Simulation summary

| crystal | symmetry | case | theory | remark | result | experiment |
|---|---|---|---|---|---|---|
| c-silicon | - | point defect Sb_Si | HSE06 + a hydrogenic model with r²SCAN's band mass | this method missed its lab check | transition level above valence band (+1/0) 1.11 eV; transition level below conduction band (+1/0) 0.03 eV | Si (Fd-3m): defect level above the valence band = 1.07 eV (for Sb, donor), defect level below the conduction band = 39 meV (for Sb, donor ground state) |
| Σ43 (761)[-111] symmetric tilt grain boundary in fcc Al | - | - | PBEsol + Landauer transport | the same calculation in r2SCAN missed its lab check | specific resistance 0.243 fΩ m²; mean electron reflection probability 26.1 %; Landauer conductance per area 1.075 ×10¹⁵ S/m² | - |
| initially clean Ag(111) after adsorption of 10.4 Cl atoms per nm² | - | A = 0.86 nm² per surface cell | r²SCAN+rVV10 | a rebuilt layer, which a real surface needn't reach | mean Bader charge (added Cl bonded to 4 Ag, with at least one of those over 0.6 Å above it) -0.56 e; mean Cl-Ag bond length (added Cl bonded to 4 Ag, with at least one of those over 0.6 Å above it) 2.718 Å | - |
| zinc blende gallium arsenide | F-43m, #216 | point defect Ba_Ga, 1E20 defects/cm3 of charge -1, Ba relaxes away from the ideal site, phonon scattering by carriers not included | HSE06 (partly with r²SCAN force constants) + T-matrix and Boltzmann transport | the same calculation in r2SCAN missed its lab check on dopants that give free carriers; the defect's scattering is probably a little low; from a small supercell, whose images affect the defect strongly; rough, as an atom is too loosely held to be harmonic | lattice thermal conductivity at 300 K (with only the defect's force-constant change) 15.2 W/(m K) | - |
| α-cristobalite SiO2(101) with 4.9 single silanols per nm² | - | reaction O-Hf(NEtMe)3* → O-Hf(NEtMe)(NMeCHMe)* + HNEtMe (hydrogen transfer between ligands; following O-H* + Hf(NEtMe)4 → O-Hf(NEtMe)3* + HNEtMe; the grafted Hf is bonded to one O and one OH of the surface), 1.63 nm² cell | r²SCAN+rVV10 | - | H-N distance at the transition state (a bond that the reaction forms) 1.31 Å; Hf-C distance at the transition state (a bond that the reaction forms) 2.36 Å; C-H distance at the transition state (a bond that the reaction breaks) 1.48 Å; Hf-N distance at the transition state (a bond that the reaction breaks) 2.22 Å; lower bound on the transition state's imaginary frequency 1312 cm-1 | - |
| CoHCl adsorbate on Co(0001) | - | - | optB88-vdW//rev-vdW-DF2 | the same calculation in rev-vdW-DF2 missed its lab check | formation energy (against Co(s) and HCl(g)) -0.91 eV | - |
| formation of cyclo[C(CHC)CCCHCH]* and H* from cyclo[C(CHC)CCHCHCH]* on the Rh(211) facet | - | - | rev-vdW-DF2 | - | C-H distance in the transition state (breaking bond) 1.57 Å; magnitude of the transition state's imaginary frequency (rigid slab) 794 cm-1; net Bader charge on the adsorbate in the transition state -0.80 e; zero-point correction to the forward barrier -0.16 eV | - |
| amorphous mixed oxide of indium, gallium and zinc in the atomic proportions 2:2:1 | - | O atom (bonded to 1 In, 1 Ga and 1 Zn at 1.84 to 2.11 Å), defect-free, melt-quenched sample 8 | HSE06 on r²SCAN geometries | such values missed their lab check; a learned potential made the glass | quadrupole coupling C_Q of ¹⁷O 4.89 MHz | - |